Task: estimate the SevenNet-0 (machine-learned potential) result for MnMoNb$_2$V$_4$ (space group Cmmm).
Answer: volume 14.5 Å³ per atom

Q: What does MS-B86bl give for sodium incorporated on the niobium sublattice in Co$_2$Nb (space group Fd$\bar{3}$m) (1 in 8) (remark: doubtful)?
A: The net spin moment of the cell is 13.64 μB.

Task: estimate the HSE06 hybrid DFT result for PdZn$_5$(010) (space group Amm2) (8.4 Å film).
Answer: calculated band gap 0.00 eV

Task: estimate the r2SCAN meta-GGA result for nickel incorporated on the cobalt sublattice in CoFe$_5$Si$_2$ (space group P$\bar{4}$m2) (1 in 4).
Answer: lattice constant a 3.980 Å, lattice constant c 5.569 Å, mean distance from the doped site to its 8 nearest neighbours 2.441 Å and change in volume per atom 0.236 %

Q: What does r2SCAN meta-GGA give for zinc incorporated on the nickel sublattice in Ba$_3$CaNi (space group R$\bar{3}$m) (1 in 7)?
A: The substitution energy is -0.20 eV.

Task: estimate the PET-OMat-S (machine-learned potential) result for indium incorporated on the cadmium sublattice (site 2 of 2) in Be$_2$Cd$_2$S$_7$Zn$_3$ (space group Cm) (1 in 6).
Answer: substitution energy 0.75 eV

Q: What does r2SCAN meta-GGA give for a neutral phosphorus vacancy defect in AsBePSn (space group Cc) (32-atom cell, from the pure elements)?
A: The formation energy is 2.17 eV.

Task: estimate the DFT-LDA result for Sn substituting for Si in Mn2Ni3Si (space group P63/mmc) (1 in 6) (remark: doubtful: it includes the strain energy of another functional's geometry).
Answer: substitution energy 2.27 eV

Q: What does DFT (PBEsol) give for CuOSSc(100) (space group P4/nmm) (3.6 Å film)?
A: The ionization potential is 4.52 eV.

Q: What does BEEF-vdW give for CGeSi (space group Cm)?
A: The density of states within about 0.4 eV of the Fermi level is 0.107 states/eV per atom.

Q: What does BLYP give for PbCd4SeTe4 (space group Fmmm)?
A: The density of states within about 0.4 eV of the Fermi level is 0.351 states/eV per atom.

Task: estimate the rVV10 result for a nanosheet of HfTe$_4$Ti (space group P2/m) (3 layers).
Answer: cleavage energy 0.47 J/m²

Q: What does HSE06 hybrid DFT give for Ca$_2$RuZn$_6$(0001) (space group P$\bar{3}$m1) (11.6 Å film) (remark: doubtful: it includes the strain energy of another functional's geometry)?
A: The surface energy is 0.72 J/m².

Task: estimate the MACE-MPA-0 (machine-learned potential) result for AlAs$_2$B$_3$NP (space group Amm2).
Answer: volume 12.9 Å³ per atom

Task: estimate the DFT (PBEsol) result for chlorine incorporated on the phosphorus sublattice in GaP (1 in 16).
Answer: substitution energy 1.93 eV

Q: What does r²SCAN+D4 give for BiK$_2$Rb(11$\bar{2}$0) (space group P$\bar{6}$m2) (15.4 Å film)?
A: The surface energy is 0.28 J/m².

Task: estimate the DFT-LDA result for tungsten incorporated on the iron sublattice in epsilon-FeSi (1 in 16) (remark: doubtful: the moment doesn't fit the electron count, so bands are partly filled on this k-mesh).
Answer: net spin moment of the cell 2.568 μB and largest spin moment on one atom 0.391 μB

Q: What does HSE06 hybrid DFT give for Sc2SbS (space group Pmmn)?
A: The calculated band gap is 0.00 eV.

Task: estimate the HSE06 hybrid DFT result for the (110) surface of Nb2CrRuN2 (space group P4mm) (4.3 Å film).
Answer: density of states within about 0.2 eV of the Fermi level 0.426 states/eV per atom

Task: estimate the HISS result for Ga$_2$HfNb$_2$(100) (space group P4/mbm) (17.5 Å film).
Answer: calculated band gap 0.00 eV

Q: What does HSE12s give for Pd$_2$ScY (space group Immm)?
A: The volume is 19.9 Å³ per atom.

Task: estimate the DFT-LDA result for S$_3$ScZr (space group P$\bar{6}$c2) (remark: doubtful: it includes the strain energy of another functional's geometry).
Answer: formation energy -1.93 eV per atom

Task: estimate the r²SCAN+D3(BJ) result for SeTeZr (space group P2$_1$/m).
Answer: calculated band gap 0.00 eV

Q: What does r2SCAN meta-GGA give for a neutral yttrium vacancy defect in AuInY (space group P31m) (27-atom cell)?
A: The density of states within about 0.4 eV of the Fermi level is 0.466 states/eV per atom.

Task: estimate the HISS result for Tl3CdSb (space group P21/m).
Answer: density of states within about 0.4 eV of the Fermi level 0.371 states/eV per atom

Task: estimate the PET-OMat-S (machine-learned potential) result for cadmium incorporated on the zinc sublattice in Ag$_2$I$_4$Zn (space group Pmn2$_1$) (1 in 4).
Answer: substitution energy 0.00 eV

Q: What does PET-OMat-S (machine-learned potential) give for F$_6$MnSr(11$\bar{2}$0) (space group R$\bar{3}$m) (7.1 Å film)?
A: The surface energy is 0.14 J/m².

Q: What does DFT (PBEsol) give for AsNiSc$_2$(010) (space group Amm2) (7.3 Å film)?
A: The work function is 3.67 eV.

Q: What does SevenNet-0 (machine-learned potential) give for Ga substituting for Hf in rock-salt HfC (space group Fm-3m) (1 in 16)?
A: The substitution energy is 4.41 eV.

Q: What does DFT (PBEsol) give for a (0001)-oriented slab of Co$_3$Pd (about 8 Å thick)?
A: The net magnetic moment is 1.41 μB per atom.

Task: estimate the DFT (PBEsol) result for the (110) surface of Ti3CuZn2 (space group P4/mmm) (7.8 Å film).
Answer: surface energy 1.91 J/m²

Task: estimate the r²SCAN+SOC result for Mg2Ru2P (space group P4/mbm).
Answer: density of states within about 0.2 eV of the Fermi level 0.300 states/eV per atom